First-principles data

InCuNi2 (100) surface (I4/mmm, #139), 5.8 Å film
functional: r²SCAN
mean nearest-neighbor separation: 2.504 Å
film thickness t from the outermost nuclear positions: 4.294 Å
shortest nearest-neighbor distance: 2.424 Å

Sn2HfGeO8 (010) surface (Cmmm, #65), 10.0 Å film
functional: MACE-MPA-0 (machine-learned potential)
surface energy γ: 1.01 J/m^2